Calculations on RbTe (P-62m, #189) (at 0.5 GPa) with PBEsol yield an atomic volume of 44.1 A^3/atom.